Computed values

Q: What does OFR2 give for LuZr$_{3}$N$_{4}$ (lutetium zirconium nitride) (Pm$\bar{3}$m)?
A: The density of states within about 0.2 eV of the Fermi level is 0.284 states/eV per atom.

Q: What does rev-vdW-DF2 give for CaAgCdSi2 (I-4m2)?
A: The formation energy is -0.25 eV/atom.